r²SCAN+rVV10 with HSE06 band edges predicts that N on Se's site in W7MoSe16 (P-6m2) (site 6n at 0.83 0.17 0.13) has a number of unpaired electrons in the 0 charge state of 1 and a number of unpaired electrons in the -1 charge state of 0.00.

r²SCAN with HSE06 band edges predicts that Al on Si's site in γ-Si3N4 (Fd-3m) (site 8a at 0.12 0.12 0.12) has a number of unpaired electrons in the +1 charge state of 0.00, a number of unpaired electrons in the 0 charge state of 1 and a number of unpaired electrons in the -1 charge state of 0.00.

r²SCAN+rVV10 with HSE06 band edges predicts that F at the Se position in ordered SiSe$_{0.5}$S$_{1.5}$ (Cm) has a number of unpaired electrons in the +1 charge state of 0.00, a number of unpaired electrons in the 0 charge state of 1 and a number of unpaired electrons in the -1 charge state of 0.00.

r²SCAN with HSE06 band edges predicts that a Cu monovacancy in Cu$_3$VSe$_4$ (copper vanadium selenide) (P$\bar{4}$3m) has a number of unpaired electrons in the 0 charge state of 1 and a number of unpaired electrons in the -1 charge state of 0.00.

r²SCAN+rVV10 with HSE06 band edges predicts that S at the O position in C$_4$H$_4$CaO$_6$ (anhydrous calcium tartrate) (C2/c) (8f site at (0.1, 0.46, 0.8)) has a number of unpaired electrons in the +1 charge state of 1 and a number of unpaired electrons in the 0 charge state of 0.00.

r²SCAN+rVV10 with HSE06 band edges gives O at the Sb position in wurtzite aluminium antimonide (remark: further charges may be stable) a number of unpaired electrons in the +1 charge state of 0.00, a number of unpaired electrons in the -1 charge state of 0.00 and a number of unpaired electrons in the -2 charge state of 1.

r²SCAN with HSE06 band edges gives C on O's site in wollastonite (CaSiO3) (P-1) (site 2i at 0.27 0.32 0.28) a number of unpaired electrons in the -2 charge state of 0.00.

r²SCAN with HSE06 band edges predicts that an O self-interstitial in K$_4$B$_{10}$O$_{15}$(OH)$_4$ (C2/c) has a number of unpaired electrons in the 0 charge state of 0.00, a number of unpaired electrons in the -1 charge state of 1 and a number of unpaired electrons in the -2 charge state of 0.00.

r²SCAN+rVV10 with HSE06 band edges predicts that O on Cl's site in HgCd3Cl8 (R-3m) (site 18h at 0.16 0.84 0.58) has a number of unpaired electrons in the +2 charge state of 1, a number of unpaired electrons in the +1 charge state of 0.00, a number of unpaired electrons in the 0 charge state of 1 and a number of unpaired electrons in the -1 charge state of 0.00.

r²SCAN+rVV10 with HSE06 band edges predicts that As at the Se position in cristobalite-like germanium(IV) selenide (I$\bar{4}$2d) has a number of unpaired electrons in the +1 charge state of 0.00, a number of unpaired electrons in the 0 charge state of 1 and a number of unpaired electrons in the -1 charge state of 0.00.

r²SCAN+rVV10 with HSE06 band edges gives Fe at the In position in ordered InAs$_{0.875}$P$_{0.125}$ (F$\bar{4}$3m) (Wyck. 16e, frac. coords [0.62, 0.62, 0.62]) a number of unpaired electrons in the 0 charge state of 5.

r²SCAN with HSE06 band edges predicts that Li at the Cd position in CdGaPS (R3m) (remark: further charges may be stable) has a number of unpaired electrons in the 0 charge state of 1 and a number of unpaired electrons in the -1 charge state of 0.00.

r²SCAN with HSE06 band edges predicts that an O monovacancy in Li$_3$NbO$_4$ (trilithium niobate) (P2/c) (4g (0.26, 0.14, 0.02)) has a number of unpaired electrons in the +2 charge state of 0.00, a number of unpaired electrons in the +1 charge state of 1 and a number of unpaired electrons in the 0 charge state of 0.00.

r²SCAN with HSE06 band edges predicts that Li at the Be position in Ag$_2$BeGeS$_4$ (I$\bar{4}$) has a number of unpaired electrons in the 0 charge state of 1 and a number of unpaired electrons in the -1 charge state of 0.00.

r²SCAN with HSE06 band edges gives a P-on-Ga antisite defect in CuPt-ordered In$_{0.5}$Ga$_{0.5}$P (R3m) a number of unpaired electrons in the +2 charge state of 0.00, a number of unpaired electrons in the +1 charge state of 1 and a number of unpaired electrons in the 0 charge state of 0.00.

r²SCAN with HSE06 band edges gives an O monovacancy in orthorhombic La$_2$TiO$_5$ (4c position, (x, y, z) = (0.26, 0.25, 0.38)) (remark: further charges may be stable) a number of unpaired electrons in the +2 charge state of 0.00, a number of unpaired electrons in the +1 charge state of 1 and a number of unpaired electrons in the 0 charge state of 0.00.

r²SCAN with HSE06 band edges gives an O self-interstitial in K2NiF4-type dicalcium germanate (remark: further charges may be stable) a number of unpaired electrons in the +1 charge state of 1, a number of unpaired electrons in the 0 charge state of 0.00 and a number of unpaired electrons in the -2 charge state of 0.00.

r²SCAN with HSE06 band edges predicts that an O self-interstitial in scheelite strontium tungsten oxide (I4$_1$/a) has a number of unpaired electrons in the +2 charge state of 0.00, a number of unpaired electrons in the +1 charge state of 1, a number of unpaired electrons in the 0 charge state of 0.00, a number of unpaired electrons in the -1 charge state of 1 and a number of unpaired electrons in the -2 charge state of 0.00.

r²SCAN with HSE06 band edges predicts that S at the P position in CaGa$_2$P$_2$ (P6$_3$/mmc) has a number of unpaired electrons in the +1 charge state of 0.00, a number of unpaired electrons in the 0 charge state of 1 and a number of unpaired electrons in the -1 charge state of 0.00.

r²SCAN with HSE06 band edges predicts that a Zn self-interstitial in Zn$_4$O(AsO$_4$)$_2$ (P2$_1$/c) (remark: further charges may be stable) has a number of unpaired electrons in the +2 charge state of 0.00 and a number of unpaired electrons in the +1 charge state of 1.

r²SCAN with HSE06 band edges gives Al at the Mg position in wolframite-type magnesium tungsten oxide (P2/c) (remark: further charges may be stable) a number of unpaired electrons in the +1 charge state of 0.00 and a number of unpaired electrons in the 0 charge state of 1.

r²SCAN with HSE06 band edges gives Li on Be's site in Ag2BeSiS4 (I-4) a number of unpaired electrons in the 0 charge state of 1 and a number of unpaired electrons in the -1 charge state of 0.00.

r²SCAN+rVV10 with HSE06 band edges predicts that a H monovacancy in C$_{16}$H$_{13}$ClO$_2$S (P$\bar{1}$) (crystallographic site 2i, (x, y, z) = (0.31, 0.93, 0.08)) (remark: further charges may be stable) has a number of unpaired electrons in the 0 charge state of 1 and a number of unpaired electrons in the -1 charge state of 0.00.

r²SCAN with HSE06 band edges predicts that an Ag-on-Mg antisite defect in Ag$_2$MgGeS$_4$ (I$\bar{4}$) (remark: further charges may be stable) has a number of unpaired electrons in the 0 charge state of 1 and a number of unpaired electrons in the -1 charge state of 0.00.

r²SCAN with HSE06 band edges gives a Sb self-interstitial in monoclinic sodium metathioantimonite (C2/c) (remark: further charges may be stable) a number of unpaired electrons in the +3 charge state of 0.00, a number of unpaired electrons in the +1 charge state of 0.00, a number of unpaired electrons in the 0 charge state of 1 and a number of unpaired electrons in the -1 charge state of 0.00.

r²SCAN+rVV10 with HSE06 band edges gives Al at the Ge position in delta-germanium(IV) sulfide (remark: further charges may be stable) a number of unpaired electrons in the 0 charge state of 1 and a number of unpaired electrons in the -1 charge state of 0.00.

r²SCAN with HSE06 band edges predicts that Mg at the La position in fergusonite lanthanum orthoniobate has a number of unpaired electrons in the +3 charge state of 0.00, a number of unpaired electrons in the +2 charge state of 1, a number of unpaired electrons in the +1 charge state of 0.00 and a number of unpaired electrons in the -1 charge state of 0.00.

r²SCAN with HSE06 band edges predicts that a Zr self-interstitial in ordered Zr$_{0.75}$Ti$_{0.25}$O$_2$ (I$\bar{4}$2m) (remark: further charges may be stable) has a number of unpaired electrons in the +4 charge state of 0.00, a number of unpaired electrons in the +3 charge state of 1 and a number of unpaired electrons in the +2 charge state of 0.00.

r²SCAN with HSE06 band edges gives Sn at the In position in RbIn$_5$S$_8$ (C2/m) (2d site at (0, 0.5, 0.5)) (remark: further charges may be stable) a number of unpaired electrons in the +1 charge state of 0.00 and a number of unpaired electrons in the 0 charge state of 1.

r²SCAN+rVV10 with HSE06 band edges gives C at the P position in Sr$_2$GaSiP (P2$_1$/m) a number of unpaired electrons in the 0 charge state of 1 and a number of unpaired electrons in the -1 charge state of 0.00.

r²SCAN with HSE06 band edges gives an O monovacancy in tetragonal lanthanum oxide fluoride (remark: further charges may be stable) a number of unpaired electrons in the +2 charge state of 0.00, a number of unpaired electrons in the +1 charge state of 1, a number of unpaired electrons in the 0 charge state of 0.00 and a number of unpaired electrons in the -1 charge state of 1.

r²SCAN with HSE06 band edges predicts that a Ba monovacancy in barytocalcite barium calcium carbonate (remark: further charges may be stable) has a number of unpaired electrons in the -1 charge state of 1 and a number of unpaired electrons in the -2 charge state of 0.00.